At the SOGGA level, tetragonal Sc1 W1 in #129 (remark: doubtful: it includes the strain energy of another functional's geometry) shows an energy of formation of 0.14 eV/atom.
At the HSE06+D3(BJ) level, Sn on the Ta site (Sn<sub>Ta</sub>) (site 2 of 2) in 4Hb-tantalum(IV) sulfide (1 of 12 replaced) shows a substitution energy of 4.52 eV.
At the r²SCAN level, a neutral missing Co atom (v<sub>Co</sub>) (8-fold site) in tetragonal Al2 Co3 Ir2 Ti1 in #115 (32-atom supercell) shows a density of states within about 0.4 eV of the Fermi level of 0.422 states/eV per atom, a spin polarisation near the Fermi level of -16.02 %, a net spin moment of the cell of 15.09 μB and a largest spin moment on one atom of 2.291 μB.
At the PET-OMat-S (machine-learned potential) level, a neutral Cu-on-Yb antisite in YbCu2 in P63/mmc (36-atom cell, Yb-rich) shows a defect formation energy of 1.00 eV.
According to HSE03, the (311) surface of L12 FePd3 in Pm-3m (4.6 Å film) (remark: doubtful: it includes the strain energy of another functional's geometry) has a surface energy of 1.58 J/m2.
According to SOGGA, tetragonal Au2 Sn1 Sr3(101) in #123 (14.4 Å thin film) (remark: doubtful: it includes the strain energy of another functional's geometry) has a surface energy of 0.82 J/m2.
According to HISS+SOC, Sb6S4Te5 in C2/m has a computed band gap of 0.71 eV.
According to MS0, neutral interstitial Mo (Mo<sub>i</sub>) in trigonal C2 Mo1 Ta2 V1 in #156 (24-atom supercell) has a density of states within about 0.4 eV of the Fermi level of 0.437 states/eV per atom.
According to HSE06, a neutral missing W atom (v<sub>W</sub>) in cubic Ga4 W1 in #229 (40-atom supercell) has a computed gap between filled and empty levels of 0.000 eV.
According to HSE06, tetragonal Br1 Cl3 Cs2 Sn1 in #107 has a volume of 39.9 Å³/atom.
According to HSE06, AuAgSn2 in P21/m (remark: doubtful: it includes the strain energy of another functional's geometry) has an energy of formation of 0.00 eV/atom.
At the HSE06 level, Fe2Co3NiPd2 in P-1 shows a density of states within about 0.4 eV of the Fermi level of 0.346 states/eV per atom, a spin polarisation near the Fermi level of -37.91 % and a largest spin moment on one atom of 3.193 μB.
According to BEEF-vdW, Cd substituting for Ag in W4Ag in I4/m (1 in 5) has a density of states within about 0.4 eV of the Fermi level of 0.807 states/eV per atom.
According to N12, a neutral Se vacancy (site 1 of 3) in Hg7Se3Te4 in Cm (42-atom cell, from the pure elements) (remark: doubtful: it includes the strain energy of another functional's geometry) has a defect formation energy of 1.11 eV.
At the r²SCAN level, Br on the Se site (Br<sub>Se</sub>) in a sheet of Se1 Sn2 Te2 (1 of 7 replaced) shows a lattice constant a of 4.201 Å, a height between the outermost atoms of 6.952 Å, a mean distance from the doped site to its 6 nearest neighbours of 3.147 Å and a change in area per atom of 0.791 %.
According to N12, orthorhombic Mg5 Rh6 V1(010) in #65 (19.4 Å thin film) has a surface energy of 1.58 J/m2.
According to r²SCAN, Zn on the Ga site (Zn<sub>Ga</sub>) in monoclinic As4 Ga2 Sr3 in #12 (1 of 6 replaced) has a lattice constant a of 14.20 Å, a lattice constant b of 4.158 Å, a lattice constant c of 9.803 Å, a mean distance from the doped site to its 4 nearest neighbours of 2.599 Å and a change in volume per atom of -3.607 %.
At the r²SCAN level, Co4NiCu2 in R3m shows a volume of 11.0 Å³/atom.
At the PET-OMAD-S (machine-learned potential) level, La2AgSi2 in C2/m shows an energy of formation of -0.68 eV/atom.
At the r²SCAN level, monoclinic Mo3 Ta1 W1(010) in #8 (6.7 Å thin film) shows a surface energy of 3.20 J/m2.
According to rVV10, orthorhombic Cu1 Sc2 Se1(110) in #63 (10.8 Å thin film) has a density of states within about 0.2 eV of the Fermi level of 0.869 states/eV per atom.
At the LDA level, orthorhombic Ir2 Np1 Si2 in #67 (remark: not the ground state) shows a density of states within about 0.4 eV of the Fermi level of 1.724 states/eV per atom, a spin polarisation near the Fermi level of 69.46 % and a largest spin moment on one atom of 3.292 μB.
According to r²SCAN, tetragonal In1 Ti3 in #139 has a density of states within about 0.2 eV of the Fermi level of 0.799 states/eV per atom and a mean Fermi velocity of 2.715 10⁵ m/s.
According to r²SCAN, Ga on the Si site (Ga<sub>Si</sub>) (12-fold site) in C49-titanium disilicide (1 of 36 replaced) has a density of states within about 0.4 eV of the Fermi level of 0.257 states/eV per atom.